Calculated properties

Q: What does r2SCAN give for interstitial C near the interface of SiO2 on 4H-SiC(11-20) (0.7 Å into the 4H-SiC from interface 2, bonded to 1 C + 3 Si at charge +2, bonded to 1 C + 3 Si at charge -2) (remark: one site in one model; includes a wider rearrangement of the stack; the defect moves or rebonds away from this site; not converged with the cell's size; the same calculation in HSE06 missed its lab check)?
A: The spacing of the (q/q−1) and (q+1/q) charge transition levels, U_eff = ε(q/q−1) − ε(q+1/q), at q = -1 is -0.57 eV and the spacing of the (q/q−1) and (q+1/q) charge transition levels, U_eff = ε(q/q−1) − ε(q+1/q), at q = -2 is 2.53 eV.